DFT results

HSE predicts that monoclinic francium silver copper sulfide FrAgCu2S2 (C2/m) has a calculated energy band gap of 2.68 eV. GGA-PBEsol predicts that trigonal LiGeBiTe3 (P3m1) has a second-order elastic constant C13 of 23.63 GPa, a second-order elastic constant C33 of 54.76 GPa, a second-order elastic constant C44 of 22.96 GPa, a VRH Poisson's ratio of 0.249, a polycrystalline longitudinal sound velocity of 3.183 km/s and a transverse sound velocity vt of the polycrystalline aggregate of 1.840 km/s. GGA-PBEsol gives rhombohedral Rh2CoPtAl4 intermetallic (R-3m) (remark: without LO-TO splitting) a highest phonon wavenumber at q = 0 (without LO–TO splitting) of 345 cm^-1. r²SCAN-L predicts that BaMn2Al2 (I4/mmm) (on the lattice of BaMn2Sn2) has an average DOS within approximately ±0.2 eV of the Fermi level of 1.265 states/eV per atom and a largest atomic spin magnetic moment of 3.830 μ_B.